First-principles data

Task: estimate the HSE result for a Sb atom occupying a Cd lattice site in Cd1 Te1 (μ_tot(q = +1) = 0 μB, μ_tot(q = 0) = 1 μB).
Answer: mass-weighted displacement ΔQ between the charge states (+1/0) 10.40 amu^½ Å and largest displacement of an atom between the charge states (+1/0) 0.76 Å

Q: What does HSE give for Sn on Hf's site next to Ta on Hf's site in monoclinic HfO2 in P21/c (charge 0, spin 1/2, about C1 symmetry, nucleus: O with 2 Hf at 2.02 to 2.10 Å and 1 Sn at 2.08 Å, 2.08 Å from the atom with the most spin) (remark: this charge is never the stable one)?
A: The net p spin on the atom (in its PAW sphere) is 0.046 electrons.

Task: estimate the DD-PBE0 on HSE06 geometries result for a Rh atom occupying a Si lattice site in 4H-SiC (4H polytype, charge -1, spin 1, on the hexagonal site of Si, about Cs symmetry, nucleus: C with 4 Si at 1.87 to 1.89 Å, 4.77 Å from the atom with the most spin, mean of 2 alike) (remark: the ground state is unsure).
Answer: isotropic ¹³C hyperfine coupling a 9.08 MHz, axial ¹³C hyperfine coupling b (A∥ = a + 2b) 0.81 MHz and net spin on the atom (in its Voronoi cell) 0.016 electrons

Task: estimate the HSE result for F on O's site next to Zr on Y's site in cubic Y2O3 in Ia-3 (in its lowest form at each charge) (remark: the supercell may bias an open shell's anisotropy; not checked against measurements).
Answer: slope of the formation energy with tensile biaxial strain in the (001) plane (charge -1, Fermi level at the valence band top, minimum over orientations) -59 meV/%, slope of the formation energy with tensile biaxial strain in the (001) plane (charge -1, Fermi level at the valence band top, maximum over orientations) -22 meV/%, slope of the formation energy with tensile strain under uniaxial stress along [110] (charge -1, Fermi level at the valence band top, minimum over orientations) -47 meV/% and slope of the formation energy with tensile strain under uniaxial stress along [110] (charge -1, Fermi level at the valence band top, maximum over orientations) 23 meV/%

Q: What does PBE0-D3(BJ) on r²SCAN+rVV10 geometries give for the reaction Si-H + H2S → Si-SH + H2 of one molecule with one Si-H bond in a-Si:H supercell of composition H12Si108 (hydrogen atomic fraction 10%) (at the bond giving the lowest saddle point located) (remark: barely checked against measurements; a learned potential made the glass; probably about 0.2 eV too low, to judge by coupled cluster on molecules; a higher saddle may lie on the way; the gap nearly closes, so one determinant may be unreliable; includes the molecule's move from another atom, where it may react more easily)?
A: The activation barrier (from the molecule's lowest state beside the bond) is 1.22 eV.

Task: estimate the harmonic transition-state theory on optB88-vdW//rev-vdW-DF2 result for the Langmuir–Hinshelwood step acac(a) + CH3CH2OH(a) → Hacac(a) + CH3CH2O(a) over Cu(111) (Hacac: acetylacetone (enol), acac: acetylacetonate) (remark: the same calculation in rev-vdW-DF2 missed its lab check on barriers; a lower minimum lies just before the saddle).
Answer: log10 of the forward rate constant in s⁻¹ (200 °C, per site at unit coverages) 11.8, log10 of the forward rate constant in s⁻¹ (300 °C, per site at unit coverages) 11.7 and log10 of the forward rate constant in s⁻¹ (400 °C, per site at unit coverages) 11.6

Task: estimate the r²SCAN result for an O atom (bonded to 2 In and 2 Zn; 3.28 Å from the defect) at an O vacancy holding one H (charge +1; as H on metal; the missing O was bonded to 3 In; nearest metals In at 1.9 Å, In at 2.0 Å, In at 2.1 Å, Zn at 3.5 Å and In at 3.5 Å) in amorphous oxide of In and Zn in the atomic ratio 5:1 (remark: such values missed their lab check; a learned potential made the glass).
Answer: quadrupole coupling C_Q of ¹⁷O 2.12 MHz and field-gradient asymmetry η 0.76

Q: What does PBEsol on rescaled r²SCAN geometries give for cleavage through a sheet of Ge on Ru sites in the (0001) plane of Ru in P63/mmc (3.95 Ge per nm² or 1 per 4 primitive cells of the plane, neutral cell, cut between atomic planes 2.13 Å apart) (remark: the same calculation in r2SCAN missed its lab check; may be of another magnetic state)?
A: The change in the relaxed work of separation per Ge atom (its segregation energy from the crystal to the new surface, negative if it embrittles) is -1.57 eV and the relative change in the relaxed work of separation (from the pure crystal's) is -16.4 %.

Task: estimate the ωB97M-V/C-PCM//B3LYP-D4 result for rupture of the Ga–O linkage of Ga(OH)2(H2O)-OGa(OH)2(H2O) (a molecular model of Ga2O3) in water on attack by HO2⁻ (whose O–O linkage stays intact) (pathway with the entering group first bound to the metal, at 1 M etchant with 3 more explicit waters) (remark: this method missed its lab check; the change with temperature is unreliable; the metal has fewer neighbors than in many solids, so may react far more easily than its film; the metal may hold too few waters; ωB97M-V's barriers on metals are below measured ones; forms with a further bridge, which can be much lower, were left out).
Answer: log10 of the Eyring rate per bond in s⁻¹ (80 °C, 1 mol/L of etchant) 7.4

Q: What does HSE06-D3(BJ)//r²SCAN+rVV10 give for the reaction NH3(g) + CH3* → NH2* + CH4(g) (exchange with a surface group; the molecule's H atom bonds to the surface group's C atom, and the rest of the molecule stays on the surface) at a surface Ga atom on otherwise uncovered (10-10) GaN at a lateral lattice strain of −1.5% (H on an adjacent N, 1.28 nm² surface cell) (remark: not checked against measurements)?
A: The adsorption energy before reaction (negative if bound) is -1.72 eV, the reaction energy (from the separated reactants to the separated products) is -0.40 eV, the reaction energy (from the separated reactants to the adsorbed products, before desorption) is -0.72 eV and the desorption energy of the gaseous product is 0.32 eV.

Task: estimate the rev-vdW-DF2//r²SCAN+rVV10 result for the reaction Ga(C2H5)3(g) + H* → Ga(C2H5)2* + C2H6(g) (exchange with a surface group; the molecule's C atom bonds to the surface group's H atom, and the rest of the molecule stays on the surface) at a surface In atom on H-covered InN(0001) (H on three top atoms in four, 1.30 nm² cell) (remark: not checked against measurements).
Answer: adsorption energy before reaction (negative if bound) -1.08 eV, reaction energy (from the separated reactants to the separated products) -1.73 eV, reaction energy (from the separated reactants to the adsorbed products, before desorption) -1.90 eV and desorption energy of the gaseous product 0.17 eV

Q: What does r²SCAN give for a vanadium atom occupying a Mo lattice site in Mo3 Si1 in Pm-3n, no. 223 (remark: not checked against measurements)?
A: The solution energy (against bulk V and bulk Mo) is -0.58 eV.

Q: What does r²SCAN+rVV10 give for the reaction Si-O + NH3 → Si-NH2 + H-O of one molecule with one Si-O bond in non-crystalline HfSiO4 (reacted configuration for one typical 1.62 Å bond, starting first shell of attacked Si: 4 O, of departing O: 2 Si, starting angle at O 133°) (remark: a learned potential made the glass; other bonds change too; the search may have missed a lower form)?
A: The Bader charge of the attacked Si is 3.21 e, the Bader charge of the leaving O is -1.45 e, the Bader charge of the molecule's N is -1.68 e and the Bader charge of the transferred H is 0.66 e.

Q: What does HSE06-D3(BJ)//r²SCAN+rVV10 give for the reaction Si-H* + Zr(NMe2)4 → Si-Zr(NMe2)3* + HNMe2 (ligand exchange on a hydrogen-ended surface) on (111)-oriented silicon with H termination (1 H per surface Si) (1.15 nm² supercell) (remark: its k-points omit Γ, so the gap may be too wide)?
A: The lowest unoccupied level of the slab (after the step, with any gaseous product gone, relative to vacuum) is -2.41 eV.

Task: estimate the r²SCAN+rVV10 result for the band of the O-C stretch of CH3 bonded to O (one mode per cell) at the reacting site after the step O-HfCl3* + MeOH → O-HfCl2(OMe)* + HCl (earlier: HfCl4 binds at O-H and loses Cl as HCl) on α-cristobalite SiO2(101) with a single-silanol density of 4.9 nm⁻² (cell area 1.6 nm²) (remark: not checked against measurements; the product may have lower forms).
Answer: infrared intensity (per cell, field normal to the surface) 50 km/mol

Task: estimate the r²SCAN result for a Ge–Al defect pair (Ge_La–Al_La) in hexagonal La2O3 in P-3m1, no. 164 (energetically preferred configuration in each charge state) (remark: depends on the cell's size; not checked against measurements).
Answer: lowest principal value of the elastic dipole (positive if it expands the crystal) (charge -3, Fermi level at the valence band top) 0.8 eV, middle principal value of the elastic dipole (positive if it expands the crystal) (charge -3, Fermi level at the valence band top) 11.5 eV and highest principal value of the elastic dipole (positive if it expands the crystal) (charge -3, Fermi level at the valence band top) 12.6 eV

Q: What does B3LYP-D4/C-PCM give for the third transition state in the aqueous cleavage of the Si-H bond of SiF3-H by HF2⁻ with NH4⁺ (3 further explicit waters, etchant at 1 mol/L, its parts already together, associative path; at this point: Si-O breaks and H transfer)?
A: The Si-H distance (bond to the leaving group) is 1.468 Å and the magnitude of the imaginary frequency is 72 cm-1.

Task: estimate the r²SCAN result for an O atom (bonded to 3 In and 1 Ga; 3.94 Å from the defect) at an O vacancy (charge +2; the missing O was bonded to 3 In and 1 Ga; nearest metals In at 2.0 Å, In at 2.1 Å, Ga at 2.3 Å, In at 2.5 Å and Ga at 3.3 Å) in amorphous In-Ga oxide (In:Ga = 1:1) (remark: such values missed their lab check; a learned potential made the glass).
Answer: quadrupole coupling C_Q of ¹⁷O -2.59 MHz and field-gradient asymmetry η 0.20

Task: estimate the B3LYP-D4/C-PCM result for the oxidation of the Si-Si linkage in SiH(SiH3)2-SiH3 (a molecular model of silicon) in aqueous media with H2O2 as the oxidant (stepwise oxidation mechanism, 6 additional explicit waters, etchant concentration 1 mol/L) (remark: this method missed its lab check).
Answer: Gibbs energy rise at 25 °C (between the two points that set ωB97M-V's barrier) 118.3 kJ/mol

Q: What does HSE06 on r²SCAN+rVV10 geometries give for a parallel bilayer of GaSe-type InTe in AbbA BccB stacking (sites lettered from the bottom, anions in capitals) (remark: not checked against measurements)?
A: The mean electrostatic potential at the upper layer's atoms minus the lower's is -31.4 mV.

Task: estimate the LAK result for Ni3Sn4 in C2/m (remark: not checked against measurements).
Answer: ballistic conductance per area (across the (111) plane) 0.567 ×10¹⁵ S/m² and ballistic conductance per area (mean over all planes) 0.519 ×10¹⁵ S/m²

Task: estimate the HSE result for Pb_Te in free-standing monolayer 2H-MoTe2 (remark: such sites, shapes and spins missed their lab check).
Answer: net spin moment (charge +1) 1 μB, distance from the Pb atom to its nearest neighbour, Mo (charge +1) 3.09 Å, Bader charge of the Pb atom (charge +1) 0.44 e, net spin moment (charge 0) 2 μB, distance from the Pb atom to its nearest neighbour, Mo (charge 0) 3.06 Å and Bader charge of the Pb atom (charge 0) 0.34 e

Task: estimate the r²SCAN with HSE06 band edges result for Nb on Al's site in Al8SbAs7 in F-43m (an ordered alloy, on the 16e site with 4 As neighbours at a mean 2.48 Å) (remark: less sure for a partly filled d or f shell).
Answer: transition level above valence band (+1/0) 0.49 eV and transition level below conduction band (+1/0) 1.17 eV

Task: estimate the PBEsol on HSE06 geometries result for an Os atom occupying an In lattice site in bixbyite In2O3 in Ia-3, no. 206 (charge +1, spin 1, on the In site with 6 O at a mean 2.18 Å, about Ci symmetry, nucleus: Os with 6 O at 1.99 to 2.05 Å, part of the defect and with the most spin) (remark: transition-metal guests' couplings missed their lab check; the orbital term is left out, and may be large; the isotropic part lacks core polarization).
Answer: axial ¹⁸⁹Os hyperfine coupling b (A∥ = a + 2b) 29.1 MHz